{"compound": "hydrogenated amorphous silicon carbide (SiC:H) with 42% H (modelled as Si40C44H60)", "system": "reaction Si-H + H2S → Si-SH + H2 of one molecule with one Si-H bond, at one 1.51 Å bond picked as typical, with the attacked Si bonded to 1 H and 3 C, and the leaving H to 1 Si, before the molecule comes", "method": "r2SCAN+rVV10", "remark": "the glass is a bond-switching model", "Bader charge on the attacked Si atom [e]": 2.76, "q_Bader(leaving H) [e]": -0.67}